Calculated properties

| crystal | symmetry | functional | atomic volume [Å^3/atom] |
|---|---|---|---|
| tetragonal Rb4SeS | P4/mmm, #123 | optB88-vdW | 41.1 |